Q: What does PET-OMat-S (machine-learned potential) give for Au₇Pd₅ (100) (C2/m) (6.4 Å thick layer)?
A: The surface energy γ is 1.2 J/m².

Task: estimate the r²SCAN+SOC result for the (100) surface of CuSn2 (Pnma) (8.0 Å film) (remark: doubtful: it includes the strain energy of another functional's geometry).
Answer: surface energy γ 0.6 J/m²

Task: estimate the MACE-MPA-0 (machine-learned potential) result for a (101) slab of Z phase (CrNTa) (11.1 Å thick layer).
Answer: surface energy γ 2.7 J/m²

Task: estimate the SOGGA result for AuPd₈Sn₂ (110) (C2/m) (7.8 Å thick layer) (remark: doubtful: it includes the strain energy of another functional's geometry).
Answer: surface energy γ 1.7 J/m²

Task: estimate the r²SCAN+D3(BJ) result for Cd₄HgS₄Se (11-20) (R3m) (8.3 Å thick layer).
Answer: surface energy γ 0.5 J/m²

Task: estimate the HSE06 hybrid DFT result for the (10-10) surface of ScNiSn (P-62m) (12.3 Å film) (remark: doubtful: it includes the strain energy of another functional's geometry).
Answer: surface energy γ 1.6 J/m²

Task: estimate the BEEF-vdW result for Hg₂S₄SeZn₃ (010) (Cm) (7.9 Å thick layer) (remark: doubtful: it includes the strain energy of another functional's geometry).
Answer: surface energy γ 0.3 J/m²

Task: estimate the HSE06 hybrid DFT result for Sb₃Sc₂Y (100) (I4/mmm) (6.3 Å thick layer) (remark: doubtful: it includes the strain energy of another functional's geometry).
Answer: surface energy γ 1.2 J/m²

Q: What does PET-OMat-S (machine-learned potential) give for the (101) surface of Y5Au4Al (P4/mmm) (7.0 Å film)?
A: The surface energy γ is 1.1 J/m².

Q: What does PET-OMAD-S (machine-learned potential) give for MgPdRhZn (110) (F-43m) (8.6 Å thick layer)?
A: The surface energy γ is 1.5 J/m².

Task: estimate the HISS result for the (101) surface of La3Ti2N6 (I4/mmm) (7.7 Å film) (remark: doubtful: it includes the strain energy of another functional's geometry).
Answer: surface energy γ 1.3 J/m²

Q: What does vdW-DF2 give for Mn₂NbV (110) (P4/mmm) (8.3 Å thick layer) (remark: doubtful: it includes the strain energy of another functional's geometry)?
A: The surface energy γ is 2.2 J/m².

Task: estimate the r2SCAN meta-GGA result for CaLa₂Ni₂ (100) (Cmmm) (8.3 Å thick layer) (remark: doubtful: the cells may differ in a second way, such as a distortion that only some of them made, so their differences needn't come from the stated change).
Answer: surface energy γ 0.8 J/m²

Q: What does vdW-DF-cx give for CuV₅ (010) (Cmmm) (6.0 Å thick layer)?
A: The surface energy γ is 3.5 J/m².

Task: estimate the DFT-LDA result for AlBaGeZn₂ (100) (I4mm) (13.3 Å thick layer) (remark: doubtful: it includes the strain energy of another functional's geometry).
Answer: surface energy γ 1.1 J/m²

Task: estimate the PET-MAD-S 1.6 (machine-learned potential) result for H₆PtSr₂ (110) (Cmce) (5.1 Å thick layer).
Answer: surface energy γ 0.7 J/m²